DFT results

Within DFT-HSE06, monoclinic AgMgGaSe3 (silver magnesium gallium selenide) (Cm, No. 8) is found to have a calculated minimum direct energy gap of 1.36 eV. Within DFT-r2SCAN, a (110)-oriented surface of tetragonal Mn-Fe compound Mn3Fe4 (I4/mmm, No. 139) is found to have a work function of 4.52 eV. tetragonal V-Pt compound VPt4 (I4/m, No. 87) was studied in DFT-r2SCAN, where its net spin moment equals 0.00 Bohr magnetons per atom. A (20-21)-oriented surface of CaCu5-type lanthanum pentanickel was studied in DFT-r2SCAN, where its work function equals 3.70 eV. Experimentally, LaNi5 (phase not stated) has a work function of 3.47 eV (1200 to 1450 K, thermionic, at maximum emission current, thermionic emission). Within derived from the RPA on the volume (on r2SCAN's orbitals), tetragonal AgCuI2 (silver copper iodide) (I-42d, No. 122) is found to have a density (RPA) of 5.711 g/cc. Within DFT-r2SCAN, a (011)-oriented surface of orthorhombic Hf-Ni-Al compound Hf6NiAl2 (Ama2, No. 40) (spin-unpolarized) is found to have a surface energy per unit area of 2.09 J/m2. orthorhombic TbCrSe3 (terbium chromium selenide) (Pnma, No. 62) was studied in r2SCAN+rVV10, where its ρ equals 7.18 g/cc and its formation energy ΔE_cp relative to the most competing phases equals 24 meV per atom. Within DFT-r2SCAN, monoclinic Ti-Ta-Mo compound TiTaMo (C2/m, No. 12) is found to have a net spin moment of 0.00 Bohr magnetons per atom. Within r2SCAN+U+rVV10, tetragonal CrO5P (P4/n, No. 85) is found to have a net spin moment of 0.14 Bohr magnetons per atom. LaCu2O4 (C2/c) was studied in r2SCAN+U, where its bulk modulus B equals 156 GPa. Au2Bi3 (P63/mmc) was studied in DFT-r2SCAN, where its V/N equals 27.5 Å³/atom. Within PET-MAD, by classical dynamics, orthorhombic Li2SiS3 (Cmc21, No. 36) (element: Li, temperature: 700, vacancies: 2) (remark: from a line fitted to a curved Arrhenius plot) is found to have an activation energy of lithium self-diffusion with 2% vacancies on the lithium sublattice from molecular dynamics with a universal machine-learning interatomic potential of 0.81 eV. tetragonal Th4Ge3Se (I4/mmm, No. 139) was studied in DFT-r2SCAN, where its shear modulus G equals 52 GPa and its elastic modulus (E) equals 131 GPa. Within PBEsol+DMFT at 600 K, tetragonal MgMn2O4 (magnesium manganite) (I41/amd, No. 141) is found to have a DMFT lasting moment m averaged over the Mn sites of 3.89 μ_B. orthorhombic NaSbTeO6 (Imma, No. 74) was studied in DFT-r2SCAN, where its net spin moment equals 0.00 Bohr magnetons per atom. Within DFT-r2SCAN, W2MnB2 (P4/mbm) is found to have a maximum atomic magnetic moment μ_max of 2.43 μ_B, a saturation magnetisation μ_0M_s of 0.00 T, an absolute spin polarisation at the Fermi level of 0.00 % and a ferromagnetic stabilization energy relative to the lowest competing magnetic order of -38 meV per magnetic atom.